When TbPd4Cd3 (P4/mmm, No. 123) is calculated with r2SCAN, the calculated density is 10.67 g/cc and the DOS at EF is 0.368 per eV per atom.

When Mn2TeO6 (P-31m, No. 162) is calculated with PBE, the calculated density is 5.63 g/cc and the cohesive energy (E_coh) is 4.63 eV per atom. Measurements on Mn2TeO6 (trirutile, P42/mnm) find a density of 5.69 g/cm³ (powder, 293 K, pycnometry).

We ran PBE on CsIrSe2 (P6_3/mmc, No. 194) and found that its calculated density is 7.62 g/cc and its cohesive energy (E_coh) is 3.89 eV per atom.

When NaCo2O4H (P-3m1) is calculated with r2SCAN, the calculated density is 5.08 g/cc, the energy above the convex hull of competing phases is 2 meV atom⁻¹ and the cohesive energy (E_coh) is 4.44 eV per atom.

When Li11Sn4 (Pm-3m, No. 221) is calculated with r2SCAN, the calculated density is 3.24 g/cc, the cohesive energy (E_coh) is 2.38 eV per atom and the DOS at EF is 0.41 per eV per atom.

When Fe6SiP (P4/mmm) is calculated with PBE, the calculated density is 7.58 g/cc, the energy above the convex hull of competing phases is 64 meV atom⁻¹, the cohesive energy (E_coh) is 4.96 eV per atom and the DOS at EF is 0.64 per eV per atom.

We ran PBE on NaAuO2 (C2/m, No. 12) and found that its calculated density is 7.37 g/cc, its energy above the convex hull of competing phases is -114 meV atom⁻¹ and its cohesive energy (E_coh) is 3.38 eV per atom.

When MnCoP (P4/nmm, No. 129) is calculated with r2SCAN+rVV10, the calculated density is 6.71 g/cc, the energy above the convex hull of competing phases is 48 meV atom⁻¹, the cohesive energy (E_coh) is 4.62 eV per atom and the DOS at EF is 0.55 per eV per atom.

When HfCoGa (P-62m, No. 189) (non-spin-polarized) is calculated with r2SCAN, the calculated density is 11.38 g/cc, the cohesive energy (E_coh) is 5.13 eV per atom and the DOS at EF is 0.664 per eV per atom.

When NaZnBi (P4/nmm) is calculated with r2SCAN, the calculated density is 6.38 g/cc, the cohesive energy (E_coh) is 1.89 eV per atom and the DOS at EF is 0.12 per eV per atom.

We ran PBE on Gd2MoO6 (P-1) and found that its calculated density is 7.03 g/cc, its energy above the convex hull of competing phases is 11 meV atom⁻¹ and its cohesive energy (E_coh) is 6.49 eV per atom.

When Li2NiFeO4 (P21) is calculated with r2SCAN, the calculated density is 3.72 g/cc, the energy above the convex hull of competing phases is 73 meV atom⁻¹ and the cohesive energy (E_coh) is 4.65 eV per atom.

When BaCaHf2O6 (Pmc21) is calculated with r2SCAN, the calculated density is 7.62 g/cc, the energy above the convex hull of competing phases is 45 meV atom⁻¹ and the cohesive energy (E_coh) is 7.00 eV per atom.

We ran PBE on MoAl3 (C2/m, No. 12) and found that its calculated density is 4.81 g/cc, its energy above the convex hull of competing phases is -6 meV atom⁻¹, its cohesive energy (E_coh) is 4.46 eV per atom and its DOS at EF is 0.03 per eV per atom.

We ran r2SCAN+U on Na13Ni7O20 (P1, No. 1) and found that its calculated density is 4.22 g/cc and its energy above the convex hull of competing phases is 69 meV atom⁻¹.

We ran r2SCAN+rVV10 on CsCo2S2 (I4/mmm, No. 139) and found that its calculated density is 5.14 g/cc, its energy above the convex hull of competing phases is 31 meV atom⁻¹, its cohesive energy (E_coh) is 4.13 eV per atom and its DOS at EF is 0.43 per eV per atom.

When Na2AuGe (P63/mmc) is calculated with r2SCAN, the calculated density is 5.92 g/cc, the energy above the convex hull of competing phases is 8 meV atom⁻¹, the cohesive energy (E_coh) is 2.64 eV per atom and the DOS at EF is 0.50 per eV per atom. Experiment gives Na2AuGe (orthorhombic, Immm) a density of 6.35 g/cm³ (single crystal, directly measured density).

When Li4Al3H12(BH4) (I-4, No. 82) is calculated with r2SCAN, the calculated density is 0.73 g/cc, the energy above the convex hull of competing phases is 44 meV atom⁻¹ and the cohesive energy (E_coh) is 2.75 eV per atom.

We ran r2SCAN on CaO2 (P2_12_12_1, No. 19) and found that its calculated density is 3.23 g/cc, its energy above the convex hull of competing phases is 7 meV atom⁻¹ and its cohesive energy (E_coh) is 4.74 eV per atom. In experiments on CaO2 (I4/mmm), the density is 3.23 g/cm³.

We ran r2SCAN+rVV10 on Bi2Ge5As2Te11 (R3m, No. 160) and found that its calculated density is 6.73 g/cc, its energy above the convex hull of competing phases is 49 meV atom⁻¹ and its cohesive energy (E_coh) is 3.02 eV per atom.

We ran r2SCAN on Fe7NiRh (R3, No. 146) and found that its calculated density is 8.47 g/cc, its energy above the convex hull of competing phases is 41 meV atom⁻¹, its cohesive energy (E_coh) is 4.81 eV per atom and its DOS at EF is 0.56 per eV per atom.

When NaLuO2 (I4_1/amd, No. 141) is calculated with r2SCAN, the calculated density is 7.48 g/cc, the energy above the convex hull of competing phases is 12 meV atom⁻¹ and the cohesive energy (E_coh) is 5.80 eV per atom.

We ran rev-vdW-DF2 on Bi4SnTe7 (P-3m1) and found that its calculated density is 7.44 g/cc and its energy above the convex hull of competing phases is 4 meV atom⁻¹.

When Fe3CoB2 (Fmm2, No. 42) is calculated with r2SCAN, the calculated density is 7.63 g/cc, the energy above the convex hull of competing phases is 18 meV atom⁻¹, the cohesive energy (E_coh) is 5.42 eV per atom and the DOS at EF is 0.50 per eV per atom.

When Sr(SeH)Br (P6_3mc, No. 186) is calculated with r2SCAN+rVV10, the calculated density is 3.50 g/cc, the energy above the convex hull of competing phases is 77 meV atom⁻¹ and the cohesive energy (E_coh) is 3.54 eV per atom.

We ran r2SCAN on LaBC5 (C222_1, No. 20) and found that its calculated density is 4.29 g/cc, its energy above the convex hull of competing phases is -18 meV atom⁻¹, its cohesive energy (E_coh) is 7.16 eV per atom and its DOS at EF is 0.23 per eV per atom.

We ran r2SCAN on Li2BeC (P6_3/mmc, No. 194) and found that its calculated density is 1.74 g/cc, its energy above the convex hull of competing phases is 112 meV atom⁻¹, its cohesive energy (E_coh) is 3.67 eV per atom and its DOS at EF is 0.06 per eV per atom.

When monoclinic NaSbS2 (C2/c) is calculated with r2SCAN, the calculated density is 3.56 g/cc, the energy above the convex hull of competing phases is -58 meV atom⁻¹ and the cohesive energy (E_coh) is 3.19 eV per atom. When NaSbS2 (β, NaCl type, high-temperature modification, Fm-3m) is measured, the density is 3.54 g/cm³ (directly measured, not X-ray density).

We ran r2SCAN on AgCd (Immm) and found that its calculated density is 9.40 g/cc, its energy above the convex hull of competing phases is 77 meV atom⁻¹, its cohesive energy (E_coh) is 1.96 eV per atom and its DOS at EF is 0.28 per eV per atom.

When Rb2TlPBr6 (Fm-3m) is calculated with r2SCAN, the calculated density is 4.11 g/cc, the energy above the convex hull of competing phases is 60 meV atom⁻¹ and the cohesive energy (E_coh) is 2.59 eV per atom.

We ran r2SCAN on VReB (Cmcm, No. 63) and found that its calculated density is 12.61 g/cc, its cohesive energy (E_coh) is 6.74 eV per atom and its DOS at EF is 0.61 per eV per atom.

When CuCo4FeS6 (C222) is calculated with r2SCAN, the calculated density is 4.24 g/cc, the energy above the convex hull of competing phases is 12 meV atom⁻¹ and the cohesive energy (E_coh) is 4.27 eV per atom.